r2SCAN+rVV10 on r2SCAN geometries gives (100) cleavage through a layer of interstitial N in molybdenum (Im3̄m, no. 229) (2.52 N atoms/nm² (1 per 4 primitive surface cells), charge-neutral supercell, cleaved between atomic layers 1.58 Å apart) (remark: not checked against measurements; r2SCAN probably overstates the clean faces' magnetism) a change in relaxed work of separation per N atom (bulk-to-surface segregation energy, negative if embrittling) of -2.78 eV, a relative shift of the relaxed separation work from the pure-crystal value of -15.0 % and a relaxed work of separation W_sep (both surfaces combined) of 6.36 J/m².